Computed values

Calculations on monoclinic Ta2La3LiO8F4 (#15) (ion: Bi3+, site: La1) with r2SCAN with spin-orbit coupling, ΔSCF yield a Stokes shift ΔS for Bi³⁺ ions of 1.56 eV.